Simulation summary

With r2SCAN+rVV10, we obtain for Ge substituting for Al (10-fold site) in FeAl3Si2 [Pbcn] (1 in 12) (remark: doubtful) a density of states N(E) averaged over approximately EF ± 0.4 eV of 0.244 states/eV per atom.
With HSE06, we obtain for a neutral Zr vacancy (V_{Zr}) (next to 3 Ni, 6 Si and 5 Zr) in NiZr4Si4 [C2/m, No. 12] (supercell size: 27 atoms) (remark: doubtful: the average over energy may be far from the value at the Fermi level itself, and can even change the other way) a density of states N(E) averaged over approximately EF ± 0.4 eV of 0.359 states/eV per atom.